First-principles data

[PET-OMAD-S (machine-learned potential)] Pb4InPdY2 in P4/mmm: volume = 25 Å³/atom
[PET-OMat-S (machine-learned potential)] AgMgN in F-43m: volume = 14 Å³/atom
[DFT-PBEsol] BeS2 in Cccm, +1.5% biaxial strain in the (001) plane: volume = 21 Å³/atom
[DFT-PBE] SnSi3Ge4 in Amm2, -1.2% biaxial strain in the (010) plane: volume = 23 Å³/atom
[PET-OMat-S (machine-learned potential)] Sn2Ag3Cu3 in P4mm, pressure: 10 GPa: volume = 16 Å³/atom
[DFT (LDA)] Pb2MgO3 in P4mm: volume = 17 Å³/atom
[MACE-MPA-0 (machine-learned potential)] ordered Si0.5Sn0.5 in Pmma: volume = 27 Å³/atom
[Stillinger-Weber (force field)] ordered Hg0.5Zn0.5S in P3m1, P3m1 ordering, 38% unlike pairs: volume = 22 Å³/atom
[DFT-PBE] GeSc2SeTe3 in Imm2, -3.6% (001) biaxial strain: volume = 27 Å³/atom
[MACE-MPA-0 (machine-learned potential)] NbHfCN in R3m: volume = 12 Å³/atom
[DFT-PBEsol] ordered Ge0.5Si0.5O2 in P2_12_12: volume = 8 Å³/atom
[DFT (LDA)] Sn2Mo in P6_222: volume = 19 Å³/atom